Computed values

At the r2SCAN+rVV10 level, a surface Si atom (bonded to 4 O, and to O of the adsorbate; 1.5 Å below the adsorbate-free surface's top heavy atom) beside intact adsorbed Si(OEt)4 on dried amorphous SiO2 substrate with exposed, strained silicon sites and 1.4 × 10¹⁴ free OH groups per cm² (surface concentration Γ = 0.69 nm⁻²) (remark: one small patch, and a learned potential made the glass; the surface is metastable, as it has a lower form; at best metastable, as a reacted form is lower) shows a minimum bond distance r_min(Si–O) of 1.69 Å, a longest Si–O bond of 1.73 Å and a length of the Si-O bond to the adsorbed species of 1.83 Å.
According to HSE06 ΔSCF on r2SCAN geometries, hafnium-site indium adjacent to hafnium-site indium in monoclinic hafnium(IV) oxide (charge 0, atom: In with 6 O at 2.08 to 2.31 Å, part of the defect) (remark: such values missed their lab check, which had only other elements) has an In 3d core-level binding energy shift relative to substitutional In on the Hf site in charge state -1 of 0.49 eV.